Relaxed structures from a DFT study of Zn at the coincidence interface of Rh(111) with TiN(001)

They can include metastable forms and reference structures, such as a clean host or a free molecule. Learned potentials proposed many of the starting structures, and made any amorphous part.

A slab (N44Rh96Ti44Zn), relaxed in r2SCAN with the first 38 atoms held:
185
Lattice="-2.6874 9.3093 0 -10.7495 0 0 0 0 32.61" pbc="T T F"
N -4.193 0.887 12.735
N -5.904 3.469 12.844
N -7.606 6.022 12.847
N -11.761 6.814 12.827
N -0.064 0.025 12.911
Ti -2.164 0.435 12.9
Ti -6.222 1.343 12.895
N -8.317 1.757 12.895
N -1.761 2.547 12.899
Ti -3.831 2.932 12.887
Ti -7.936 3.831 12.899
N -10.029 4.297 12.882
N -3.457 5.067 12.876
Ti -5.543 5.539 12.877
Ti -9.648 6.369 12.945
Ti -3.11 7.27 12.93
N -5.158 7.612 12.86
Ti -7.256 8.15 12.896
N -9.307 8.539 12.862
Ti -10.439 2.173 12.973
Ti -1.404 4.754 12.988
Ti -11.348 8.917 12.976
Rh -7.676 2.021 15.012
Rh -2.211 2.111 14.989
Rh -6.253 4.283 15.011
Rh -3.568 4.478 14.965
Rh -7.611 6.613 14.961
Rh -4.902 6.829 14.988
Rh -8.946 8.991 14.985
Rh -3.489 9.085 15.049
Rh -9.053 4.38 15.123
Rh -4.891 2.052 15.178
Rh -2.175 6.724 15.238
Rh -6.227 9.084 15.172
Rh -10.323 6.718 15.317
Rh -10.283 2.064 15.375
Rh -11.627 4.394 15.357
Rh -11.631 9.037 15.354
Zn -11.785 6.754 3.725
N -2.107 0.466 6.511
N -6.267 1.318 6.505
N -10.417 2.161 6.524
N -3.818 3.007 6.507
N -7.976 3.855 6.517
N -1.376 4.688 6.524
N -5.529 5.545 6.51
N -9.677 6.391 6.521
N -3.094 7.239 6.524
N -7.241 8.084 6.503
N -11.395 8.941 6.523
Ti -0.033 0.049 6.688
Ti -4.184 0.891 6.658
Ti -8.344 1.737 6.688
Ti -1.736 2.585 6.687
Ti -5.901 3.431 6.672
Ti -10.05 4.272 6.685
Ti -3.45 5.118 6.68
Ti -7.612 5.971 6.678
Ti -11.761 6.815 6.655
Ti -5.159 7.658 6.675
Ti -9.323 8.511 6.675
N -4.187 0.891 8.623
N -5.896 3.431 8.644
N -0.032 0.045 8.668
Ti -2.111 0.459 8.671
Ti -6.264 1.319 8.666
N -8.343 1.736 8.665
Ti -10.416 2.161 8.696
N -1.741 2.584 8.666
Ti -3.819 3.005 8.667
Ti -7.975 3.859 8.679
N -10.052 4.276 8.663
Ti -1.373 4.708 8.679
N -3.45 5.123 8.662
Ti -5.527 5.547 8.67
N -7.609 5.97 8.654
Ti -9.694 6.393 8.675
N -11.76 6.815 8.654
Ti -3.077 7.234 8.677
N -5.163 7.661 8.651
Ti -7.243 8.086 8.662
N -9.321 8.508 8.65
Ti -11.399 8.923 8.681
Ti -4.184 0.887 10.699
Ti -5.902 3.449 10.72
Ti -7.619 5.996 10.735
Ti -5.155 7.638 10.73
Ti -9.325 8.522 10.732
Ti -0.032 0.042 10.762
N -2.105 0.459 10.8
N -6.27 1.323 10.792
Ti -8.345 1.738 10.752
N -10.417 2.158 10.837
Ti -1.736 2.578 10.755
N -3.817 3.003 10.792
N -7.976 3.858 10.809
Ti -10.055 4.28 10.769
N -1.373 4.692 10.83
Ti -3.437 5.101 10.754
N -5.529 5.545 10.794
N -9.684 6.399 10.814
Ti -11.759 6.814 10.771
N -3.086 7.234 10.817
N -7.243 8.088 10.789
N -11.397 8.937 10.827
Rh -6.307 1.256 17.311
Rh -3.594 1.291 17.347
Rh -7.641 3.594 17.309
Rh -4.935 3.61 17.324
Rh -6.278 5.913 17.263
Rh -3.608 5.964 17.318
Rh -7.636 8.237 17.301
Rh -4.932 8.283 17.339
Rh -0.928 1.277 17.407
Rh -2.279 3.617 17.378
Rh -8.958 5.929 17.389
Rh -8.949 1.287 17.492
Rh -10.297 3.606 17.503
Rh -11.652 5.929 17.503
Rh -13.006 8.256 17.454
Rh -10.294 8.271 17.465
Rh -4.936 0.497 19.53
Rh -6.279 2.831 19.525
Rh -3.607 2.831 19.541
Rh -7.608 5.153 19.53
Rh -4.941 5.158 19.505
Rh -6.28 7.475 19.51
Rh -10.323 0.502 19.604
Rh -7.605 0.503 19.605
Rh -2.267 0.505 19.555
Rh -8.949 2.831 19.616
Rh -0.926 2.83 19.595
Rh -10.297 5.156 19.621
Rh -2.277 5.159 19.586
Rh -11.655 7.485 19.62
Rh -8.946 7.479 19.574
Rh -3.618 7.487 19.564
Rh -4.941 2.047 21.762
Rh -2.262 2.049 21.766
Rh -10.312 2.058 21.791
Rh -7.615 2.055 21.785
Rh -11.659 4.382 21.786
Rh -8.955 4.383 21.787
Rh -6.277 4.374 21.763
Rh -3.607 4.379 21.761
Rh -10.305 6.711 21.794
Rh -7.615 6.701 21.766
Rh -4.945 6.704 21.754
Rh -2.255 6.707 21.783
Rh -11.654 9.041 21.796
Rh -8.96 9.031 21.779
Rh -6.286 9.028 21.758
Rh -3.6 9.031 21.776
Rh -3.598 1.271 23.946
Rh -0.912 1.276 23.949
Rh -2.257 3.602 23.947
Rh -3.601 5.928 23.946
Rh -4.944 8.253 23.948
Rh -8.967 1.281 23.966
Rh -6.276 1.273 23.961
Rh -10.311 3.608 23.961
Rh -7.618 3.604 23.964
Rh -4.938 3.599 23.952
Rh -11.658 5.933 23.961
Rh -8.961 5.932 23.964
Rh -6.279 5.926 23.951
Rh -13.003 8.259 23.956
Rh -10.308 8.261 23.967
Rh -7.621 8.253 23.955
Rh -10.315 0.502 26.108
Rh -7.623 0.501 26.117
Rh -4.934 0.493 26.112
Rh -2.252 0.496 26.101
Rh -8.968 2.831 26.114
Rh -6.279 2.822 26.116
Rh -3.595 2.82 26.103
Rh -0.91 2.828 26.103
Rh -4.937 5.148 26.107
Rh -10.314 5.158 26.111
Rh -7.622 5.152 26.117
Rh -2.254 5.154 26.104
Rh -11.658 7.484 26.111
Rh -8.966 7.482 26.117
Rh -6.279 7.474 26.11
Rh -3.597 7.479 26.104
